When Mg on Ga's site in wurtzite GaN (P63mc) (charge -1, C3v symmetry) is calculated with RPBE at r2SCAN's lattice, the mean Mg–N distance (defect Mg to 4 N neighbours) is 2.024 Å.